With r²SCAN, we obtain for rhombohedral LiHf<sub>2</sub>Co<sub>2</sub>CuSn<sub>2</sub> (#160) a V/N of 15.2 A^3/atom.
With Boltzmann equation in r²SCAN, with Rb's mass set to 204.4, we obtain for monoclinic Rb<sub>5</sub>AlO<sub>4</sub> (#14) (temperature: 300, mass of: Rb, mass: 204.4) a relative coherence contribution to the lattice thermal conductivity at 300 K (BTE, r2SCAN, one element's mass changed) of 44.18 %, a relative weight of four-phonon processes in the scattering of heat-conducting phonons at 300 K after changing the mass of one atomic species (r2SCAN Boltzmann transport) of 15.0 %, a phonon MFP at 50% κ<sub>L</sub> accumulation at 300 K from the r2SCAN BTE with the atomic mass of one element modified of 4.0 nm, a κ<sub>ph</sub>,a (300 K, r2SCAN BTE, modified mass for one atomic species) of 0.42 W/m·K, a κ<sub>l</sub>,b (300 K, BTE, r2SCAN, mass substitution on one element) of 0.45 W/m·K and a c-axis lattice thermal conductivity at 300 K from the Boltzmann transport equation in r2SCAN with the atomic mass of one element altered of 0.43 W/m·K.
With r²SCAN+rVV10, we obtain for rhombohedral TlCu<sub>3</sub>In<sub>6</sub>GeTe<sub>13</sub> (#146) a bulk modulus of 29 GPa.
With r²SCAN, we obtain for a (10-14) slab of rhombohedral V<sub>2</sub>CH (#166) a work function φ of 4.02 eV.
Calculations on orthorhombic Cu<sub>2</sub>MgTe<sub>2</sub> (#43) with r²SCAN yield a density of 5.83 g/cm3, an E<sub>hull</sub> (compound itself excluded from the hull) of 135 meV atom⁻¹ and a cohesive energy of the solid of 3.14 eV atom⁻¹.
Calculations on ScZrN2 (P4/nmm) (spin-orbit: if heavy) with r²SCAN yield an electrical resistivity of a square nanowire 8 nm wide at 300 K (r2SCAN, with any SOC correction) of 25.7 uOhm cm.
With G0W0@r²SCAN, with spin-orbit coupling where it matters, averaged at 300 K, over all directions, we obtain for rhombohedral ZnPdO<sub>3</sub> (#148) a G0W0 avg. electron mass m* of 1.52 m₀.
With r²SCAN, we obtain for cubic Na<sub>3</sub>BiSe<sub>3</sub> (#198) a bulk modulus of 22 GPa.